{"compound": "Mn solute at the Σ3 (112)[1-10] STGB in fcc Cu", "system": "substituting on the most compressed Cu site, one solute atom per 0.63 nm²", "method": "r2SCAN meta-GGA", "remark": "this method missed its lab check", "segregation energy from a substitutional site in bulk Cu (negative if bound) [eV]": 0.21}